DFT results

[RPBE] Pt/Ru(0001) at −2% strain, 330 °C, 10000 Pa (remark: counted from water less hydrogen): energy of O(ads) = 2.40 eV
[PBE] Pt/Rh(111) at 160 °C and 100 Pa (remark: counted from water less hydrogen): energy of O(ads) = 1.92 eV